Calculated properties

| formula | space group | theory | random phase approximation (RPA) energy difference, ZrBeSi prototype minus this structure [meV/atom] | absolute value of ΔE_RPA relative to the ZrBeSi structure type [meV/atom] |
|---|---|---|---|---|
| half-Heusler LiCdP | No. 216 | the RPA on a second structure type (on r²SCAN's orbitals) | 199 | 199 |
| cubic MgPdTe | No. 216 | the RPA on a second structure type (on r²SCAN's orbitals) | 288 | 288 |